Calculated properties

| crystal | system | functional | remark | result |
|---|---|---|---|---|
| amorphous mixed oxide of indium, gallium and zinc in the atomic proportions 5:1:6 | In atom (bonded to 6 O at 2.10 to 2.55 Å), quenched structure 1, no defects | r²SCAN with semicore states | such values missed their lab check, which had only other elements; a learned potential made the glass | quadrupole coupling constant C_Q of ¹¹⁵In -247 MHz |
| amorphous mixed oxide of indium, gallium and zinc in the atomic proportions 2:2:1 | In atom (bonded to 5 O; to 6 O without the defect; 3.87 Å from the defect) at interstitial H (charge -1; as H on metal; nearest metals Zn at 1.9 Å, In at 1.9 Å, In at 2.1 Å, In at 3.2 Å and In at 3.3 Å) | r²SCAN | such values missed their lab check, which had only other elements; a learned potential made the glass; usually not the lowest form at this charge | quadrupole coupling constant C_Q of ¹¹⁵In -284 MHz; asymmetry parameter η of the electric field gradient tensor 0.14 |